Calculations on a calcium–lanthanum defect pair (Ca_{Al}–La_{Al}) in alpha-Al₂O₃ (charge -1) with r²SCAN yield a Q_Al (Bader, single atom at r = 4.1 Å from the defect centre) of 2.51 e.